RPBE//rev-vdW-DF2 gives the reaction NHN* → NH* + N* on Mo/N-terminated β-Mo2N(001) (remark: not checked against measurements) a reaction energy (each species adsorbed separately) of -1.26 eV.